## V2O5 (P4/n, no. 85), (102) slab
DFT (r2SCAN) results
surface energy per unit area: 0.22 J m-2

## ordered Ba0.125Ca0.875TeF6 (I4mm, no. 107), (112) slab
DFT (r2SCAN) results
surface energy per unit area: 0.32 J m-2

## Sr2Si3O8 (P2_1/c, no. 14), (001) slab
DFT (r2SCAN) results
surface energy per unit area: 0.87 J m-2

## NaNO3 (P2_1/m, no. 11), (110) slab
r2SCAN+rVV10 results
surface energy per unit area: 0.21 J m-2

## La5NSe4 (P-1, no. 2), (110) slab
DFT (r2SCAN) results
surface energy per unit area: 0.54 J m-2

## MnZrN2 (Pnma, no. 62), (100) slab
DFT (r2SCAN) results
surface energy per unit area: 1.48 J m-2

## B2AsP (P3m1), (01-11) surface
r2SCAN+rVV10 results
remark: may be polar
surface energy per unit area: 1.97 J m-2

## CsCl-type MgRh (Pm-3m), (310) surface
DFT (r2SCAN) results
surface energy per unit area: 1.84 J m-2

## TaWC2 (P6_3/mmc, no. 194), (20-23) slab
DFT (r2SCAN) results
surface energy per unit area: 2.12 J m-2

## BaYAuTe3 (Cmcm, no. 63), (001) slab
r2SCAN+rVV10 results
surface energy per unit area: 0.57 J m-2

## NiCoO2 (C2/m, no. 12), (010) slab
DFT (r2SCAN) results
surface energy per unit area: 1.45 J m-2

## Zr5Pt2In4 (Pnma, no. 62), (310) slab
DFT (r2SCAN) results
surface energy per unit area: 1.61 J m-2

## TbNiSiH2 (P6_3/mmc, no. 194), (10-12) slab, spin-unpolarized
DFT (r2SCAN) results
surface energy per unit area: 1.45 J m-2

## RhIrP (F-43m, no. 216), (331) slab
DFT (r2SCAN) results
surface energy per unit area: 2.04 J m-2

## ZnSc4Hf(AsO4)6 (Cm), (116) surface
DFT (r2SCAN) results
remark: may be polar
surface energy per unit area: 0.92 J m-2

## Ca9W2O9 (P4/nmm, no. 129), (001) slab
DFT (r2SCAN) results
surface energy per unit area: 3.25 J m-2